Calculated properties

compound, system, functional, remark, result
gas-phase reaction Ru(CO)4(NMe3) → Ru(CO)4 + NMe3, -, a collision-limit estimate on PBE0-D3(BJ), not checked against measurements, upper-limit estimate of log10(k_∞ / s⁻¹) at T = 200 °C 8.4; upper-limit estimate of log10(k_∞ / s⁻¹) at T = 300 °C 10.4; upper-limit estimate of log10(k_∞ / s⁻¹) at T = 400 °C 11.7
one Ti atom on free-standing monolayer InSe with one Se vacancy in the upper face, -, HSE06+rVV10 on r2SCAN+rVV10 geometries, the same calculation in r2SCAN+rVV10 missed its lab check, "saddle-point energy for passing through, measured from the free-atom limit -2.69 eV; relative energy of the pass-through transition state (zero: adatom on pristine sheet) -1.20 eV"
pair of neutral Ru and La atoms in vacuum, "lowest electronic state found, relative to the separate atoms", scalar-relativistic LDA, not checked against measurements, energy relative to the separated atoms at R = 1.4 Å 25.88 eV; energy relative to the separated atoms at R = 1.5 Å 11.42 eV; energy relative to the separated atoms at R = 1.6 Å 2.490 eV; energy relative to the separated atoms at R = 1.8 Å -5.931 eV; energy relative to the separated atoms at R = 2 Å -8.061 eV
reaction EtCpH* → (EtCp)* + H* on Al/Co-terminated CoAl(110), EtCpH: 1-ethylcyclopentadiene, harmonic transition-state theory on r2SCAN+rVV10//rev-vdW-DF2, the same calculation in rev-vdW-DF2 missed its lab check on barriers; the slab's lower magnetic state isn't used, "base-10 logarithm of the forward reaction rate constant in s⁻¹ at 200 °C 7.3; base-10 logarithm of the forward reaction rate constant in s⁻¹ at 300 °C 8.5; base-10 logarithm of the forward reaction rate constant in s⁻¹ at 400 °C 9.4; common logarithm of the rate constant of the back reaction in s⁻¹ per site, at 300 °C and unit coverages 4.7; log10 of the reactive uptake coefficient per gas-surface collision at T = 300 °C 0.0"